{"formula": "elementary step IrF6* → IrF5* + F* over Al/Ir-terminated IrAl(110) with 3.9 Al adatoms per nm²", "case": "simulation cell of 1.02 nm² in the surface plane", "xc": "RPBE//rev-vdW-DF2", "remark": "an adsorbed state may be short-lived; it may split as it lands; only an estimate, as no saddle converged; the top lies below the separated reactants or products", "activation barrier from the adsorbed reactant [eV]": -0.11}
{"formula": "dissociation of adsorbed (CH3)2NNH2 into adsorbed CH3N(CH2)NH2 and H on Mo(110) with 2.3 preadsorbed Cp ligands per nm²", "case": "simulation cell of 1.75 nm² in the surface plane", "xc": "r2SCAN+rVV10//rev-vdW-DF2", "remark": "the same calculation in rev-vdW-DF2 missed its lab check on clean surfaces' barriers", "activation barrier from the adsorbed reactant [eV]": 0.37}
{"formula": "reaction Cu(hfac)(cod)* → Cu(CF3C(O)CC(CF3)O)(cod)* + H* on Al-terminated θ-CuAl2(001) precovered with 13.7 H per nm²", "case": "1.83 nm² cell, cod: 1,5-cyclooctadiene, hfac: hexafluoroacetylacetonate", "xc": "optB88-vdW//rev-vdW-DF2", "remark": "the same calculation in rev-vdW-DF2 missed its lab check on clean surfaces' barriers; the surface itself rearranges; the layer rearranges into a higher form than its reference, and a lower one may exist; an adsorbed state may be short-lived; it may split as it lands; may include a further rebuilding of the surface", "activation barrier from the adsorbed reactant [eV]": 2.98}
{"formula": "CH2NH* → CH2N* + H* on Si/Ti-terminated Ti5Si3(0001)", "xc": "rev-vdW-DF2", "remark": "this method missed its lab check; the program warned about an electronic state", "activation barrier from the adsorbed reactant [eV]": 0.57, "energy of the transition state relative to the gas-phase reactant [eV]": -2.26}
{"formula": "surface reaction SiCl4* → SiCl3* + Cl* on silicon-terminated CoSi2(111) precovered with 1.3 iPr-amd/nm²", "case": "1.49 nm² cell, iPr-amd: N,N'-diisopropylacetamidinate", "xc": "r2SCAN+rVV10//rev-vdW-DF2", "remark": "the same calculation in rev-vdW-DF2 missed its lab check on clean surfaces' barriers; the saddle is mainly another motion than the bond's breaking", "activation barrier from the adsorbed reactant [eV]": 1.00, "energy of the transition state relative to the gas-phase reactant [eV]": 0.53}
{"formula": "reaction Ru(acac)2(CO)2* → Ru(CH3C(O)CC(CH3)O)(acac)(CO)2* + H* on Al-terminated RuAl(100) precovered with 11.2 H per nm²", "case": "1.61 nm² cell, acac: acetylacetonate", "xc": "r2SCAN+rVV10//rev-vdW-DF2", "remark": "the same calculation in rev-vdW-DF2 missed its lab check on clean surfaces' barriers; the barrier may be far too high, as the path may not begin at the reactant's lowest pose", "activation barrier from the adsorbed reactant [eV]": 2.20, "energy of the transition state less that on the clean surface, both relative to the gas [eV]": -0.21}
{"formula": "reaction Al(EtCp)(CH3)2* → Al(EtCp)(CH3)* + CH3* on Al/Ni-terminated NiAl(110)", "xc": "r2SCAN+rVV10//rev-vdW-DF2", "remark": "the same calculation in rev-vdW-DF2 missed its lab check; an adsorbate's ring lies on the surface, and has nearly left its metal", "activation barrier from the adsorbed reactant [eV]": 0.41}
{"formula": "reaction Si2H6* → 2 SiH3* on Si-terminated Mo3Si(110) precovered with 3.7 PF3 per nm²", "case": "simulation cell of 1.35 nm² in the surface plane", "xc": "r2SCAN+rVV10//rev-vdW-DF2", "remark": "the same calculation in rev-vdW-DF2 missed its lab check on clean surfaces' barriers; the layer rearranges into a higher form than its reference, and a lower one may exist; the saddle is mainly another motion than the bond's breaking", "activation barrier from the adsorbed reactant [eV]": 0.15, "reverse activation barrier from the separately adsorbed products [eV]": 0.74, "energy of the transition state relative to the gas-phase reactant [eV]": -0.90}
{"formula": "CHCHCHCC* dissociating to CHCHCH* + C2* on Al/Cu-terminated η2 CuAl(001) in the b < c < a axis convention", "xc": "RPBE//rev-vdW-DF2", "remark": "the surface itself rearranges", "activation barrier from the adsorbed reactant [eV]": 0.97}
{"formula": "H elimination from adsorbed cyclo[CH(SiH)CHCHCHCH] to cyclo[CH(Si)CHCHCHCH]* and H* on the C54-TiSi2(131) surface terminated by both Si and Ti (axes a < b < c)", "xc": "rev-vdW-DF2", "remark": "this method missed its lab check", "activation barrier from the adsorbed reactant [eV]": 0.32}
{"formula": "the reaction Ru(cod)(CO)3* → Ru(cyclo[CCH2CH2CHCHCH2CH2CH])(CO)3* + H* on Ru(0001) precovered with 7.5 NH per nm²", "case": "1.59 nm² cell, cod: 1,5-cyclooctadiene", "xc": "RPBE//rev-vdW-DF2", "remark": "it may split as it lands; the layer has a lower arrangement that the search missed; the barrier may be too high, as the path starts above the reactants' lowest state; the saddle has no imaginary mode on a rigid slab; the reactant is unbound in this method, so this means little", "activation barrier from the adsorbed reactant [eV]": 1.32}
{"formula": "the reaction OCHCC(O)O* → CC(O)O* + HCO* on Ir(100)", "xc": "optB88-vdW//rev-vdW-DF2", "remark": "the same calculation in rev-vdW-DF2 missed its lab check", "activation barrier from the adsorbed reactant [eV]": 1.11}
{"formula": "Pt(cyclo-C(CH2)CHCHCHCH)* → Pt* + cyclo-C(CH2)CHCHCHCH* on Pt(111)", "xc": "optB88-vdW//rev-vdW-DF2", "remark": "the same calculation in rev-vdW-DF2 missed its lab check; an adsorbate's ring lies on the surface, and has nearly left its metal", "activation barrier from the adsorbed reactant [eV]": 0.43}
{"formula": "the reaction CH3CO* → CH3* + CO* on Rh(111) precovered with 11.9 O per nm²", "case": "1.01 nm² cell", "xc": "optB88-vdW//rev-vdW-DF2", "remark": "the same calculation in rev-vdW-DF2 missed its lab check on clean surfaces' barriers", "activation barrier from the adsorbed reactant [eV]": 1.32, "reverse activation barrier from the separately adsorbed products [eV]": 1.69, "energy of the transition state less that on the clean surface, both relative to the gas [eV]": 0.86}
{"formula": "reaction Ni(CH2CHCH2)2* → Ni(CH2CHCH2)(CH2CHCH)* + H* on Ni-terminated δ-Ni2Si(100) (axes b < a < c) precovered with 2.9 N(CH3)2 per nm²", "case": "simulation cell of 1.05 nm² in the surface plane", "xc": "optB88-vdW//rev-vdW-DF2", "remark": "the same calculation in rev-vdW-DF2 missed its lab check on clean surfaces' barriers; the layer rearranges into a higher form than its reference, and a lower one may exist; an adsorbed state may be short-lived", "activation barrier from the adsorbed reactant [eV]": 0.91}
{"formula": "the reaction AlFI2* → AlFI* + I* on Al-terminated Ni2Al3(10-11)", "xc": "optB88-vdW//rev-vdW-DF2", "remark": "the same calculation in rev-vdW-DF2 missed its lab check", "activation barrier from the adsorbed reactant [eV]": 0.35, "energy of the transition state relative to the gas-phase reactant [eV]": -2.51}
{"formula": "reaction Mo(N(CH3)2)4* → Mo(CH3NCH2)(N(CH3)2)3* + H* on Si-terminated tetragonal MoSi2(112) precovered with 4.8 H per nm²", "case": "simulation cell of 1.65 nm² in the surface plane", "xc": "r2SCAN+rVV10//rev-vdW-DF2", "remark": "the same calculation in rev-vdW-DF2 missed its lab check on clean surfaces' barriers; the surface itself rearranges", "activation barrier from the adsorbed reactant [eV]": 0.93}
{"formula": "the reaction SiH2I2* → SiHI2* + H* on Co/Si-terminated CoSi(100) precovered with 3.2 Me-amd per nm²", "case": "1.56 nm² cell, Me-amd: N,N'-dimethylacetamidinate", "xc": "optB88-vdW//rev-vdW-DF2", "remark": "the same calculation in rev-vdW-DF2 missed its lab check on clean surfaces' barriers; it may split as it lands; the layer has a lower arrangement that the search missed; the barrier may be too low, as DFT didn't follow the whole path", "activation barrier from the adsorbed reactant [eV]": 0.79}
{"formula": "CHNH(ads) → CH(ads) + NH(ads) on HfSi(210) (Si termination, cell axes b < c < a)", "xc": "r2SCAN+rVV10//rev-vdW-DF2", "remark": "the same calculation in rev-vdW-DF2 missed its lab check", "activation barrier from the adsorbed reactant [eV]": 1.05}
{"formula": "the reaction Zr(CH3O)(MeCp)(CH3)* → Zr(MeCp)(CH3)* + CH3O* on Al-terminated D023-ZrAl3(110)", "xc": "optB88-vdW//rev-vdW-DF2", "remark": "the same calculation in rev-vdW-DF2 missed its lab check", "activation barrier from the adsorbed reactant [eV]": 0.76}
{"formula": "TaI5* → TaI4* + I* on Si-terminated TaSi2(10-12) with 11.8 Si/nm² preadsorbed", "case": "simulation cell of 1.53 nm² in the surface plane", "xc": "r2SCAN+rVV10//rev-vdW-DF2", "remark": "the same calculation in rev-vdW-DF2 missed its lab check on clean surfaces' barriers; an adsorbed state may be short-lived; the saddle has no imaginary mode on a rigid slab", "activation barrier from the adsorbed reactant [eV]": 0.34}
{"formula": "SiH2Cl2* dissociating to SiH2Cl* + Cl* on Ni/Si-terminated NiSi(111) at 0.6 iPr-dad/nm²", "case": "1.54 nm² cell, iPr-dad: 1,4-diisopropyl-1,4-diazabutadiene", "xc": "optB88-vdW//rev-vdW-DF2", "remark": "the same calculation in rev-vdW-DF2 missed its lab check on clean surfaces' barriers; the path may rise further; only an estimate, as no saddle converged", "activation barrier from the adsorbed reactant [eV]": 0.30, "reverse activation barrier from the separately adsorbed products [eV]": 1.71, "energy of the transition state relative to the gas-phase reactant [eV]": -0.26}
{"formula": "Hf(NH)F3* → HfNF3* + H* on Hf/N-terminated HfN(100)", "xc": "optB88-vdW//rev-vdW-DF2", "remark": "the same calculation in rev-vdW-DF2 missed its lab check; the barrier may be too low, as DFT didn't follow the whole path", "activation barrier from the adsorbed reactant [eV]": 1.49}
{"formula": "elementary step SiCl2N(CH3)2* + * → SiClN(CH3)2* + Cl* on Mo5Si3(110) with Si termination", "xc": "optB88-vdW//rev-vdW-DF2", "remark": "the same calculation in rev-vdW-DF2 missed its lab check", "activation barrier from the adsorbed reactant [eV]": 0.50}
{"formula": "reaction SiCl4* → SiCl3* + Cl* on Si-terminated MnP-type RhSi(011) (axes b < a < c) precovered with 3.8 PF3 per nm²", "case": "simulation cell of 1.58 nm² in the surface plane", "xc": "rev-vdW-DF2", "remark": "this method missed its lab check on clean surfaces' barriers", "activation barrier from the adsorbed reactant [eV]": 1.33, "energy of the transition state relative to the gas-phase reactant [eV]": 0.91, "energy of the transition state less that on the clean surface, both relative to the gas [eV]": 0.47}